Formula	Case	Functional	Remark	Result
amorphous Si2N2O with surface coverages of 1.7 nm⁻² for NH2, 3.4 nm⁻² for OH and 3.4 nm⁻² for NH	reaction MoF6 → MoF5* + F* (opening one of the surface's Si-N bonds), slab cell with a surface area of 1.18 nm²	optB88-vdW//r²SCAN+rVV10	r2SCAN+rVV10 missed its lab check on barriers; a higher saddle may lie on the way; includes a surface proton's move; its edge-sharing tetrahedra may be unusually reactive; one patch of a glass that a learned potential made; the slab has a lower form	reaction barrier from the adsorbed state 1.50 eV
Si(100)-(2×1), with one NH2 and one H on each dimer, and every NH2 on the same side of the row	reaction N-H* + Zr(NMe2)4 → N-Zr(NMe2)3* + HNMe2 (first ligand exchange), 1.18 nm² cell	HSE06-D3(BJ)//r²SCAN+rVV10	r2SCAN+rVV10 missed its lab check on barriers	reaction barrier with respect to the adsorbed initial state 0.45 eV; transition-state energy relative to the separated reactants -0.59 eV; activation barrier for the reverse reaction, starting from the adsorbed products 0.70 eV; maximum rise in energy from any state to a later one on the full reaction and desorption profile 0.57 eV
bare surface of amorphous InGaZnO4	reaction AlCl3 → AlCl2* + Cl* (dissociative adsorption), lateral cell size 1.16 nm²	RPBE//r²SCAN+rVV10	r2SCAN+rVV10 missed its lab check on barriers; one patch of a glass that a learned potential made	reaction barrier with respect to the adsorbed initial state -0.10 eV; transition-state energy relative to the separated reactants -2.12 eV; reverse barrier 0.32 eV; overall kinetic barrier (largest E_later − E_earlier over all pairs of states) 0.00 eV
H-terminated Si(001)-(2×1) apart from the reaction site, with one subsurface Ge atom directly below the reaction site	reaction Si2H6(g) → SiH3* + SiH3* (dissociative adsorption) at the two atoms of one dimer (bare Si and bare Si), lateral cell area of 2.36 nm²	RPBE//r²SCAN+rVV10	r2SCAN+rVV10 missed its lab check on barriers	energy barrier measured from the adsorbed state 0.70 eV; transition-state energy relative to the separated reactants 0.85 eV; reverse barrier 2.73 eV; overall kinetic barrier (largest cumulative energy climb between any state and a later one) 0.85 eV
Ge(100)-(2×1), with one OH and one H on each dimer, and every OH on the same side of the row	reaction O-H* + GaMe3 → O-GaMe2* + CH4 (first ligand exchange), 1.28 nm² cell	RPBE//r²SCAN+rVV10	r2SCAN+rVV10 missed its lab check on barriers	energy barrier measured from the adsorbed state 0.85 eV; transition-state energy relative to the separated reactants 0.96 eV; Ea,rev (from adsorbed products) 1.57 eV; maximum uphill energy along the full pathway through desorption, from any state to any later one 0.96 eV
fluorinated monoclinic ZrO2(-111), with 18.0 F per nm²	etch step HBr(g) → Br (on 1 Zr) + H (on 1 O) (HBr splitting its H-Br bond, starting over Zr and O), 1.33 nm² slab model	rev-vdW-DF2//r²SCAN+rVV10	not checked against measurements; a lower path may exist; a surface atom is also pulled from its site; the surface is metastable, as it has a lower form	activation energy Ea with respect to the adsorbed reactant state 1.45 eV; transition-state energy relative to the separated reactants 1.17 eV; reverse barrier 0.35 eV; Ea,overall (largest value of later-state energy minus earlier-state energy) 1.45 eV
clean W(110)	reaction MoO2(acac)2 → C10H13MoO6* + H* (by C-H scission; MoO2(acac)2 = bis(acetylacetonato)dioxomolybdenum), slab cell with a surface area of 1.48 nm²	rev-vdW-DF2//r²SCAN+rVV10	r2SCAN+rVV10 missed its lab check on barriers; other bonds change too; the adsorbed molecule has a nearly broken bond	reaction barrier from the adsorbed state -0.10 eV
a-Al2O3 slab with 7.2 surface OH per nm²	reaction SiCl4 → SiCl3* + Cl*, slab cell with a surface area of 1.11 nm²	r²SCAN+rVV10	this method missed its lab check on barriers; a higher saddle may lie on the way; includes a surface proton's move; one patch of a glass that a learned potential made; other bonds change too; the slab has a lower form	reaction barrier from the adsorbed state 0.20 eV
otherwise H-covered 4H-SiC(11-20)	reaction C2H2(g) → C2H2* (addition to dangling bonds; one C atom bonds to the bare site) at a bare Si atom, a neighbouring C bears H, 1.07 nm² cell	RPBE//r²SCAN+rVV10	r2SCAN+rVV10 missed its lab check on barriers; the saddle covers only part of the step; the saddle may be that of another motion	forward barrier from the beginning of the reaction path 0.16 eV; transition-state energy relative to the separated reactants 0.22 eV
amorphous SiO2 slab terminated with OH at an areal density of 4.1 nm⁻²	etch step (*O)2SiF2 + H2(g) → (*O)SiHF2 + *OH (H2 breaking the Si-O back bond; once the site has reacted with 1 HF), Si site, starting coordination 2 F (1.57, 1.58 Å) + 2 O (1.60, 1.61 Å), rupture of the 1.61 Å bond, lateral cell area 1.45 nm²	r²SCAN+rVV10	this method missed its lab check on barriers; one patch of a glass that a learned potential made; one site of one small amorphous model; the surface is metastable, as it has a lower form	activation energy Ea with respect to the adsorbed reactant state 2.33 eV; transition-state energy relative to the separated reactants 2.30 eV; reverse barrier 1.50 eV
amorphous HfO2 with 6.7 OH per nm²	reaction O-H* + Ru(C6H6)(chd) → O-Ru(C6H6)(chd·H)* (Ru(C6H6)(chd) = (benzene)(1,3-cyclohexadiene)ruthenium), 1.19 nm² cell	optB88-vdW//r²SCAN+rVV10	r2SCAN+rVV10 missed its lab check on barriers; a lower path may exist; one patch of a glass that a learned potential made	reaction barrier from the adsorbed state 1.14 eV; transition-state energy relative to the separated reactants -0.20 eV
clean Si0.75Ge0.25(001)-2×1, strained to the lattice of Si (−1.0%)	reaction Si2H6(g) → Si2H5* + H* (dissociative adsorption) at the two atoms of one dimer (bare Ge and bare Ge), 2.36 nm² cell	rev-vdW-DF2//r²SCAN+rVV10	r2SCAN+rVV10 missed its lab check on barriers; one random arrangement of the alloy	energy barrier measured from the adsorbed state 0.61 eV; transition-state energy relative to the separated reactants 0.12 eV; reverse barrier 1.66 eV; overall kinetic barrier (largest cumulative energy climb between any state and a later one) 0.61 eV
a-Ta2O5 slab with 4.7 surface OH per nm²	reaction O-H* + MoF6 → O-MoF5* + HF, slab cell with a surface area of 1.27 nm²	optB88-vdW//r²SCAN+rVV10	r2SCAN+rVV10 missed its lab check on barriers; a lower path may exist; a proton moves first, over the path's highest saddle; includes a surface proton's move; one patch of a glass that a learned potential made; other bonds change too; the slab has a lower form	reaction barrier from the adsorbed state 0.06 eV
Si(001)-2×1 with H background coverage around the reaction site and one P surface atom at the nearest like site not bonded to that site	reaction Cl* + H* → HCl(g) (recombinative desorption) at neighbouring atoms of two dimers in one row (Si-Cl and Si-H), P without H, 2.36 nm² supercell	r²SCAN+rVV10	this method missed its lab check on barriers; a lower path may exist	activation energy 2.98 eV; Ea,rev (from adsorbed products) 0.04 eV; maximum uphill energy along the full pathway through desorption, from any state to any later one 3.14 eV
clean TiN(100)	reaction Ru(dmbd)(CO)3 → Ru(dmbd)(CO)2* + CO* (Ru(dmbd)(CO)3 = tricarbonyl(2,3-dimethylbutadiene)ruthenium) at a full inhibitor layer of butanal (bound by butanal → C4H7O* + ½ H2; 5.6 per nm²), less one molecule per cell,, slab cell with a surface area of 1.78 nm²	rev-vdW-DF2//r²SCAN+rVV10	not checked against measurements; a higher saddle may lie on the way; a spectator ligand has slipped on or left its metal; from a constrained structure, not a true saddle; its electronic state is in doubt	reaction barrier from the adsorbed state 2.28 eV
NH2/NH-terminated β-Si3N4(0001) (6.0 NH2 nm⁻², 6.0 NH nm⁻²)	reaction N-HfCl3* + N2H4 → N-HfCl2(NHNH2)* + HCl (co-reactant's ligand exchange; following N-H* + HfCl4 → N-HfCl3* + HCl; the grafted Hf is bonded to one N and three NH2 of the surface), lateral cell area of 1.50 nm²	ωB97M-V//r²SCAN+rVV10	r2SCAN+rVV10 missed its lab check on barriers; a higher saddle may lie on the way	activation barrier from an intermediate 1.43 eV; transition-state energy relative to the separated reactants 0.80 eV; activation energy of the reverse reaction starting from an intermediate 1.17 eV; maximum uphill energy along the full pathway through desorption, from any state to any later one 1.69 eV